Q: What does PBE0-D3(BJ)/SMD//B3LYP-D4 give for the Si–H bond-breaking reaction of the model silicon cluster SiH(SiH3)2-H with water in the aqueous phase (alternative direct route with no adduct rather than the lowest route found, in neat water with 4 additional explicit waters) (remark: this method missed its lab check)?
A: The ΔG‡(25 °C, largest rise from reactants or any earlier minimum) is 121.1 kJ mol⁻¹.

Q: What does r2SCAN-D4/SMD//B3LYP-D4 give for Si-O bond breaking by OH⁻(aq) in SiO2 modeled as a Si(OH)3-OSiH3 cluster (3 additional explicit water molecules, 1 M etchant, associative mechanism) (remark: this method missed its lab check)?
A: The ΔG‡(25 °C, largest rise from reactants or any earlier minimum) is 57.9 kJ mol⁻¹ and the log10 of the reaction rate per bond in 1/s from the Eyring equation at 25 °C with 1 M etchant is 2.7.

Task: estimate the LC-ωPBE-D3(BJ)/SMD//B3LYP-D4 result for the aqueous cleavage of the Si-F bond of Si(OSiH3)2(OH)-F (a cluster model of fluorinated SiO2) by water (associative pathway in pure water, 3 extra explicit H2O) (remark: this method missed its lab check).
Answer: ΔG‡(25 °C, largest rise from reactants or any earlier minimum) 62.4 kJ mol⁻¹ and log10 of the Eyring rate constant per bond (s⁻¹) in pure water at 25 °C 1.9

Q: What does LC-ωPBE-D3(BJ)/SMD//B3LYP-D4 give for the aqueous cleavage of the P-O bond of PO(OH)2-OSi(OH)3 (a cluster model of phosphosilicate glass) by F⁻ (3 further explicit waters, etchant at 1 mol/L, an alternative to the lowest path found, dissociative path) (remark: this method missed its lab check; rough, as a constrained structure stands in for a saddle)?
A: The ΔG‡(25 °C, largest rise from reactants or any earlier minimum) is 161.9 kJ mol⁻¹.

Q: What does ωB97M-V/SMD//B3LYP-D4 give for W-O cleavage by aqueous HO2⁻ (O-O bond preserved) in a WO2(OH)-OWO2OH cluster representing WO3 (3 added explicit waters, c(etchant) = 1 mol/L, via initial addition of the new group to the metal) (remark: this method missed its lab check; rough, as its top isn't a saddle; the metal has fewer neighbors than in many solids, so may react far more easily than its film; the metal may hold too few waters; ωB97M-V's barriers on metals are below measured ones; forms with a further bridge, which can be much lower, were left out)?
A: The ΔG‡(25 °C, largest rise from reactants or any earlier minimum) is 26.7 kJ mol⁻¹ and the log10 of the reaction rate per bond in 1/s from the Eyring equation at 25 °C with 1 M etchant is 8.1.

Q: What does r2SCAN-D4/SMD//B3LYP-D4 give for the aqueous cleavage of the B-O bond of [B(OH)2(OOH)-OH]⁻ by H2O2 (keeping its O-O bond) (3 additional explicit water molecules, 1 M etchant, dissociative pathway) (remark: this method missed its lab check)?
A: The ΔG‡(25 °C, largest rise from reactants or any earlier minimum) is 47.5 kJ mol⁻¹ and the log10 of the reaction rate per bond in 1/s from the Eyring equation at 25 °C with 1 M etchant is 4.5.

Q: What does LC-ωPBE-D3(BJ)/SMD//B3LYP-D4 give for the breaking of the Si-N bond in a cluster model of SiBN, Si(NH2)3-NHBH2, on reaction with H3PO4 in the aqueous phase (3 additional explicit water molecules, 1 M etchant, associative mechanism) (remark: this method missed its lab check; probably overstates the barrier, as another protonated group would leave first; ωB97M-V's Si-N barriers are far below those from measured etch rates)?
A: The ΔG‡(25 °C, largest rise from reactants or any earlier minimum) is 98.2 kJ mol⁻¹ and the log10 of the reaction rate per bond in 1/s from the Eyring equation at 25 °C with 1 M etchant is -4.4.

Q: What does r2SCAN-D4/SMD//B3LYP-D4 give for Si–O bond scission in aqueous Si(OH)3-OSi(OH)3, a molecular model of SiO2, by H2O with the aid of HF (3 additional explicit water molecules, 1 M etchant, associative pathway, not the lowest path found) (remark: this method missed its lab check)?
A: The ΔG‡(25 °C, largest rise from reactants or any earlier minimum) is 74.3 kJ mol⁻¹.

Task: estimate the DLPNO-CCSD(T)/CBS//B3LYP-D4 plus ωB97M-V/SMD solvation result for the aqueous cleavage of the B-O bond of [B(OH)3-OSiH3]⁻ (a cluster model of borosilicate glass) by F⁻ (3 additional explicit water molecules, 1 M etchant, dissociative pathway) (remark: this method missed its lab check; continuum solvation is poor at so high a charge).
Answer: ΔG‡(25 °C, largest rise from reactants or any earlier minimum) 67.7 kJ mol⁻¹ and log10 of the reaction rate per bond in 1/s from the Eyring equation at 25 °C with 1 M etchant 0.9

Task: estimate the DLPNO-CCSD(T)/CBS//B3LYP-D4 plus ωB97M-V/SMD solvation result for Si–O hydrolysis (cluster: Si(OSiH3)2F-OSiH3, model for: SiO2, reagent and solvent: water) (associative pathway in pure water, 3 extra explicit H2O) (remark: this method missed its lab check).
Answer: ΔG‡(25 °C, largest rise from reactants or any earlier minimum) 82.6 kJ mol⁻¹ and log10 of the Eyring rate constant per bond (s⁻¹) in pure water at 25 °C -1.7

Task: estimate the ωB97M-V/C-PCM//B3LYP-D4 result for the aqueous cleavage of the Si-N bond of Si(OH)3-NHBH2 (a cluster model of SiBN) by water (3 further explicit waters, in pure water, an alternative to the lowest path found, direct path with no adduct) (remark: this method missed its lab check; ωB97M-V's Si-N barriers are far below those from measured etch rates).
Answer: ΔG‡(25 °C, largest rise from reactants or any earlier minimum) 124.1 kJ mol⁻¹

Task: estimate the ωB97M-V/C-PCM//B3LYP-D4 result for the aqueous cleavage of the Si-O bond of SiF-O at a corner of the cage Si4O6, whose other corners bear H (a cluster model of SiO2) by HF (3 further explicit waters, etchant at 1 mol/L, associative path) (remark: this method missed its lab check).
Answer: ΔG‡(25 °C, largest rise from reactants or any earlier minimum) 43.0 kJ mol⁻¹ and log10 of the reaction rate per bond in 1/s from the Eyring equation at 25 °C with 1 M etchant 5.3

Task: estimate the PBE0-D3(BJ)/SMD//B3LYP-D4 result for Y–O hydrolysis (cluster: Y(OH)F(H2O)-OY(OH)2(H2O), model for: Y2O3, reagent and solvent: water) (microsolvated by 3 additional waters, hydrolysis in pure water) (remark: this method missed its lab check; the metal has fewer neighbors than in many solids, so may react far more easily than its film; the metal may hold too few waters; ωB97M-V's barriers on metals are below measured ones; forms with a further bridge, which can be much lower, were left out).
Answer: ΔG‡(25 °C, largest rise from reactants or any earlier minimum) 36.1 kJ mol⁻¹ and log10 of the Eyring rate constant per bond (s⁻¹) in pure water at 25 °C 6.5

Q: What does PBE0-D3(BJ)/SMD//B3LYP-D4 give for Ge–Si bond oxidation in GeH2(SiH3)-SiH3 (SiGe model cluster) by aqueous ClO⁻ (one-step oxidation, [etchant] = 1 M, 3 extra explicit H2O) (remark: this method missed its lab check; ωB97M-V's barriers for Ge and SiGe are far above those from measured etch rates)?
A: The ΔG‡(25 °C, largest rise from reactants or any earlier minimum) is 50.1 kJ mol⁻¹ and the log10 of the reaction rate per bond in 1/s from the Eyring equation at 25 °C with 1 M etchant is 4.0.

Q: What does r2SCAN-D4/SMD//B3LYP-D4 give for the aqueous cleavage of the Si-N bond of Si(OSiH3)2(NH2)-NHSiH3 (a cluster model of silicon oxynitride) by HF2⁻ (3 further explicit waters, etchant at 1 mol/L, associative path) (remark: this method missed its lab check; probably overstates the barrier, as another protonated group would leave first; ωB97M-V's Si-N barriers are far below those from measured etch rates)?
A: The ΔG‡(25 °C, largest rise from reactants or any earlier minimum) is 40.6 kJ mol⁻¹ and the log10 of the reaction rate per bond in 1/s from the Eyring equation at 25 °C with 1 M etchant is 5.7.

Task: estimate the PBE0-D3(BJ)/SMD//B3LYP-D4 result for the breaking of the Si-N bond by H2PO4⁻(aq) in SiN_x modeled as the cluster SiF3-NHSiH3 (3 additional explicit water molecules, 1 M etchant, associative mechanism) (remark: this method missed its lab check; ωB97M-V's Si-N barriers are far below those from measured etch rates).
Answer: ΔG‡(25 °C, largest rise from reactants or any earlier minimum) 37.8 kJ mol⁻¹ and log10 of the reaction rate per bond in 1/s from the Eyring equation at 25 °C with 1 M etchant 6.2